Simulation summary

r²SCAN molecular dynamics run on (001) face of monoclinic HfO2, reconstructed while bare and then modified by replacing O with 2 F at 11.4 per nm², recoil ejection of HfF4 from the surface, single trajectory, E_recoil = 19.1 eV, HfF4 with its bridging ligands kicked collectively along the outward normal, 2 Hf–O + 1 Hf–F + 4 F–Hf bonds to the surface, Hf depth 1.22 Å below the top atom, cell area 1.06 nm², 0 K (remark: may be off, as the trajectory didn't conserve energy well) finished: out-of-plane translational kinetic energy of the HfF4 group at time 14.78 fs = 16.22 eV, out-of-plane translational kinetic energy of the HfF4 group at time 29.65 fs = 12.74 eV, out-of-plane translational kinetic energy of the HfF4 group at time 47.9 fs = 10.03 eV, out-of-plane translational kinetic energy of the HfF4 group at time 64.85 fs = 8.31 eV, out-of-plane translational kinetic energy of the HfF4 group at time 85.54 fs = 6.97 eV, out-of-plane translational kinetic energy of the HfF4 group at time 108.88 fs = 5.79 eV